{"compound": "ordered Hf0.5Zr0.5O2", "space_group": "Pc, monoclinic", "system": "Au substitutional on Hf, polar orthorhombic phase, Hf and Zr in alternate (001) planes, charge 0, spin 1/2, about C1 symmetry, nucleus: O with 1 Au at 2.05 Å, 1 Hf at 2.19 Å and 2 Zr at 2.20 to 2.32 Å, 2.56 Å from the atom with the most spin", "method": "r2SCAN on HSE06 geometries", "quadrupole coupling eQVzz/h of ¹⁷O [MHz]": -6.17, "net spin on the atom (in its Voronoi cell) [electrons]": 0.030}
{"compound": "α-Al2O3", "space_group": "R-3c, rhombohedral", "system": "C-Si pair (C_{O}–Si_{Al}), charge +2, spin 1/2, about C1 symmetry, nucleus: O with 4 Al at 1.86 to 2.12 Å, 2.53 Å from the atom with the most spin", "method": "r2SCAN on HSE06 geometries", "quadrupole coupling eQVzz/h of ¹⁷O [MHz]": 2.00, "net spin on the atom (in its Voronoi cell) [electrons]": 0.056}